Simulation summary

KSrTiRuO6 (space group No. 216); r2SCAN+U; mass density 5.19 g/cm³; total density of states (TDOS) at E_F 0.032 per eV per atom